DFT-r2SCAN predicts that a (001)-oriented surface of HfAgZn in #129 (10.7 Å thick film) has a density of states within about 0.2 eV of the Fermi level of 1.075 states/eV per atom. DFT-PBEsol gives Hf2MoSi2 in #127 a density of states within about 0.2 eV of the Fermi level of 0.316 states/eV per atom. DFT-PBEsol predicts that NiAu4Cu5 in #123 has a density of states within about 0.2 eV of the Fermi level of 0.359 states/eV per atom. r2SCAN+SOC predicts that Ba2Mn3As2O2 in #139 (remark: not the ground state) has a density of states within about 0.2 eV of the Fermi level of 0.495 states/eV per atom, a largest spin moment on one atom of 3.607 μB and a largest orbital moment on one atom, in size of 0.018 μB. DFT-PBEsol gives a (010)-oriented surface of Y2RhSi2 in #12 (8.3 Å thick film) a density of states within about 0.2 eV of the Fermi level of 0.777 states/eV per atom. DFT-HSE06 gives a slab cut parallel to the (110) plane of Ni2CuSb (with a thickness of about 10 Å) a density of states within about 0.2 eV of the Fermi level of 0.359 states/eV per atom. DFT-HSE06 gives a (100)-oriented surface of NbNiSi in #129 (3.5 Å thick film) a density of states within about 0.2 eV of the Fermi level of 0.502 states/eV per atom. DFT-PBEsol predicts that a (110)-oriented surface of Hf2MoPd in #225 (11.5 Å thick film) has a density of states within about 0.2 eV of the Fermi level of 0.726 states/eV per atom. DFT-PBEsol gives a (11-20)-oriented surface of LaHg2 in #191 (5.0 Å thick film) a density of states within about 0.2 eV of the Fermi level of 1.341 states/eV per atom. DFT-PBEsol predicts that a (10-10)-oriented surface of Y3Rh2NiIn3 in #189 (12.8 Å thick film) has a density of states within about 0.2 eV of the Fermi level of 0.674 states/eV per atom. BEEF-vdW gives a slab cut parallel to the (001) plane of ScNbGe (approximately 7 Å thick, indexed in the ordered unit cell, with Sb on the outermost Sc sites) (remark: doubtful) a density of states within about 0.2 eV of the Fermi level of 0.480 states/eV per atom. HSE12s gives LaZrTe3 in C2/m a density of states within about 0.2 eV of the Fermi level of 0.554 states/eV per atom. rVV10+SOC gives the (001) surface of NbVB in I4/mmm (6.5 Å film) a density of states within about 0.2 eV of the Fermi level of 0.747 states/eV per atom. r2SCAN+D3(BJ)-ATM gives the (110) surface of RhCu8 in I4/mmm (21.5 Å film) a density of states within about 0.2 eV of the Fermi level of 0.430 states/eV per atom. DFT-HSE06 gives the (11-20) surface of Nb4SnC2S in P-6m2 (6.5 Å film) (remark: doubtful) a density of states within about 0.2 eV of the Fermi level of 0.442 states/eV per atom. HSE03 predicts that a (100)-oriented surface of TiAl3N4 in #139 (8.2 Å thick film) has a density of states within about 0.2 eV of the Fermi level of 0.245 states/eV per atom. v2-sregTM gives a (100)-oriented surface of CuZn2Al in #139 (3.8 Å thick film) a density of states within about 0.2 eV of the Fermi level of 0.506 states/eV per atom. r2SCAN+SOC predicts that a two-dimensional crystal of ZrCl in #164 (2-layer stack) has a density of states within about 0.2 eV of the Fermi level of 0.541 states/eV per atom. DFT-HSE06 gives a (110)-oriented surface of CaMgAgGa in #216 (9.8 Å thick film) (remark: doubtful) a density of states within about 0.2 eV of the Fermi level of 0.308 states/eV per atom. DFT-PBEsol gives a (110)-oriented surface of Ta8Nb in #139 (7.0 Å thick film) a density of states within about 0.2 eV of the Fermi level of 1.409 states/eV per atom. HLE17 gives YScIr in #189 a density of states within about 0.2 eV of the Fermi level of 1.333 states/eV per atom. WC gives a (101)-oriented surface of Ba2Sr4Bi3O2 in #139 (9.9 Å thick film) a density of states within about 0.2 eV of the Fermi level of 0.699 states/eV per atom. SG4 gives the (10-11) surface of Ni2AuSn2Sb2 in R-3m (3.7 Å film) a density of states within about 0.2 eV of the Fermi level of 0.546 states/eV per atom. r2SCAN+rVV10 gives a (110)-oriented surface of Pt5Ni4Cu in #123 (7.6 Å thick film) a density of states within about 0.2 eV of the Fermi level of 0.841 states/eV per atom, a spin polarisation near the Fermi level of -48.23 % and a largest spin moment on one atom of 1.162 μB.